Nb(110) (Im-3m)/GaN(110) (F-43m)
functional: r2SCAN+rVV10 with HSE06 band edges
remark: this method failed a lab check: a barrier's change between two metals on one substrate
φBn: 0.50 eV
φBp: 2.51 eV
expt.: Nb on GaN: Schottky barrier for electrons 0.63 eV (n-type, ideality factor 1.5)

YZn(111) (Pm-3m)/ZnTiO3(0001) (R-3)
functional: r2SCAN+rVV10 with HSE06 band edges
remark: this method failed a lab check: a barrier's change between two metals on one substrate
φBn: 0.58 eV
φBp: 4.18 eV

ScZn contact on SiGe(110)
functional: r2SCAN with HSE06 band edges
remark: this method failed its lab check
φBn: 0.43 eV
φBp: 0.61 eV

interface between Pd(001) and HfO2(001) (tetragonal zirconia type)
functional: r2SCAN+rVV10 with HSE06 band edges
φBn: 2.32 eV